Calculated properties

1. Ta (elemental tantalum) (space group Im3̄m, cubic), [1̄1̄1] shear on (112) at fixed hydrostatic p = 8 GPa, other σij relaxed, σ and ε taken with respect to the unsheared state at p: DFT (r2SCAN) (remark: past the first instability in r2SCAN) shortest Ta–Ta bond length at peak stress among bonds present in the unstrained crystal 2.72 Å, longest Ta–Ta bond length at peak stress (bonds as defined in the unstrained crystal) 3.59 Å
2. Ta-doped Σ3 (112)[11̄0] symmetric tilt grain boundary of fcc Cu, on Cu sites, solute coverage 6.39 atoms/nm²: DFT (r2SCAN) (remark: the solute changed the boundary's structure) shortest tantalum-tantalum distance 2.53 Å, smallest distance between an tantalum atom and any copper atom 2.60 Å, net atomic charge of the Ta solute from Bader analysis 0.86 e, normal expansion relative to the clean grain boundary 0.29 Å